Simulation summary

HSEsol run on Sn2Au5Cu5 (P2), P = 2.5 GPa finished: density of states within about 0.4 eV of the Fermi level = 0.226 states/eV per atom